DFT results

Q: What does TPSS give for B2 TiRu (space group Pm-3m) (-1% uniaxial strain along [111])?
A: The reflectance at 589 nm is 60.67 %, the refractive index at 589 nm is 5.614, the extinction coefficient at 589 nm is 3.654, the refractive index at 193 nm is 0.843 and the extinction coefficient at 193 nm is 2.790.

Task: estimate the PBEsol result for MgLi2SiS4 (space group Ama2).
Answer: energy relative to the I-42m order 186.5 meV/atom

Task: estimate the SevenNet-0 (machine-learned potential) result for Ag2CuSiSe4 (space group I-42m).
Answer: volume 24.3 Å³ per atom

Q: What does TASK give for YTaN2O (space group P4mm) (pressure: 10 GPa)?
A: The hole mass (harmonic mean over directions) is 0.557 m_e.

Q: What does PBEsol give for SrCo3O4 (space group Cmmm)?
A: The magnetic moment is 0.63 μB per atom.

Q: What does TM give for C26H18N4Ni (space group Cmc21)?
A: The electron effective mass is 2.19 electron masses.

Task: estimate the vdW-DF2 result for Al4Te4BrClI2 (space group P1).
Answer: electron effective mass 0.40 electron masses

Task: estimate the SCAN+rVV10 result for ZrAuSn (space group Pnma) (remark: doubtful: it includes the strain energy of another functional's geometry).
Answer: formation energy -0.65 eV per atom